First-principles data

| Formula | Symmetry | Method | Energy gap from paramagnetic DMFT [eV] | DMFT mass enhancement | γ per formula unit (DMFT) [mJ/(mol K²)] | Largest DMFT instantaneous local moment m<sub>inst</sub> along the spin quantisation axis [μB] | Maximum persistent local moment μ<sub>loc</sub> (one Cartesian component, paramagnetic DMFT) [μB] |
|---|---|---|---|---|---|---|---|
| Ti3Ni3Zn2Ga | Amm2 | PBEsol+DMFT at 600 K with a fixed double counting, paramagnetic | 0.0 | 1.21 | 14.8 | 1.66 | 0.19 |